Computed values

Calculations on the Al2Te3(201) surface [Cc] with r2SCAN yield a specific surface energy of 0.33 J/m².
Calculations on the Rh6NbMg5(11-20) surface [P-3m1] with r2SCAN yield a specific surface energy of 1.80 J/m².
Calculations on the Sr4Te3(0001) surface [R-3m] with vdW-DF3-opt2 yield a specific surface energy of 0.49 J/m².
Calculations on the MnZnSiO4(10-11) surface [R-3] with r2SCAN+U yield a specific surface energy of 1.23 J/m².
With r2SCAN, we obtain for the cubic Mn7CdO12(211) surface a specific surface energy of 1.26 J/m².
With r2SCAN, we obtain for the AlPtZr4(110) surface [I422] a specific surface energy of 1.86 J/m².
Calculations on the Ni3Ta2(112) surface [I4/mmm] with r2SCAN yield a specific surface energy of 2.52 J/m².
With r2SCAN, we obtain for the (103) surface of ScWB4 [Immm] a specific surface energy of 2.61 J/m².
Calculations on the (10-11) surface of AlTi4N3 [P63/mmc] with r2SCAN yield a specific surface energy of 2.15 J/m².
With r2SCAN+rVV10, we obtain for the rock-salt InSb(110) surface a specific surface energy of 0.65 J/m².
Calculations on the Ti4O(100) surface [Pmmm] with r2SCAN yield a specific surface energy of 1.93 J/m².
With r2SCAN, we obtain for the Ga2Ti6O(02-21) surface [P-3m1] a specific surface energy of 2.01 J/m².
Calculations on the PtSeS(0001) surface [P3m1] with r2SCAN+rVV10 yield a specific surface energy of 0.23 J/m².
Calculations on the Ir6Y17AsO36(001) surface [P1] with r2SCAN yield a specific surface energy of 1.14 J/m².
Calculations on the Bi5SnPt3(10-1) surface [P2/m] with r2SCAN yield a specific surface energy of 0.78 J/m².
Calculations on the MoNb15B16(111) surface [Cmm2] with r2SCAN yield a specific surface energy of 3.45 J/m².
Calculations on the Ga3RuZr2(11-20) surface [P63/mmc] with r2SCAN+rVV10 yield a specific surface energy of 1.96 J/m².
With r2SCAN+rVV10, we obtain for the beta-GaSe(0001) surface [P63/mmc] a specific surface energy of 0.13 J/m².
Calculations on the V4C3(10-17) surface [R-3m] with r2SCAN yield a specific surface energy of 1.93 J/m².
With r2SCAN, we obtain for the MnLaSi(001) surface [P4/nmm] a specific surface energy of 0.62 J/m².
Calculations on the MoCa3O6(110) surface [P21/c] with r2SCAN+rVV10 yield a specific surface energy of 1.27 J/m².
Calculations on the (10-1) surface of Hf6C5N [C2/m] with PBEsol yield a specific surface energy of 1.86 J/m².
With r2SCAN, we obtain for the InNaSi2O6 clinopyroxene(100) surface a specific surface energy of 1.17 J/m².
Calculations on the AuSc2(013) surface [Pnma] with r2SCAN yield a specific surface energy of 1.55 J/m².
With r2SCAN+rVV10, we obtain for the (21-30) surface of Sc6IrSb2 [P-62m] a specific surface energy of 1.27 J/m².
Calculations on the kesterite-type ZnCu2GeTe4(121) surface with r2SCAN+rVV10 yield a specific surface energy of 0.55 J/m².
With r2SCAN, we obtain for the Ni7Hf3(01-1) surface [P-1] (spin polarisation off) a specific surface energy of 2.35 J/m².
With r2SCAN, we obtain for the Ni3Si(112) surface [I-4] (spin polarisation off) a specific surface energy of 2.18 J/m².
Calculations on the (10-2) surface of CaTi2F10 [C2/m] with r2SCAN yield a specific surface energy of 0.22 J/m².
With r2SCAN+rVV10, we obtain for the half-Heusler CuMgSb(100) surface [F-43m] a specific surface energy of 1.07 J/m².
Calculations on the AlGaZnS4(100) surface [I-4] with r2SCAN+rVV10 yield a specific surface energy of 0.84 J/m².
Calculations on the LiGe2As3(021) surface [Cc] with r2SCAN+rVV10 yield a specific surface energy of 0.65 J/m².